SiH3F on Ni/Si-terminated NiSi(111) by rev-vdW-DF2 -> F-Si bond length within the adsorbate 1.61 Å, longest Si-H bond length within the adsorbate 1.51 Å
SiClF3* on Si-terminated IrSi(011) (setting with b < a < c) by rev-vdW-DF2 -> F-Si bond length within the adsorbate 1.58 Å, Si-Cl bond length within the adsorbate 2.02 Å
SiF4/C54-TiSi2(111) (Si-terminated) by rev-vdW-DF2 -> F-Si bond length within the adsorbate 1.57 Å
surface-bound SiClF3 on silicon-terminated NiSi2(111) by rev-vdW-DF2 -> F-Si bond length within the adsorbate 1.58 Å, Si-Cl bond length within the adsorbate 2.01 Å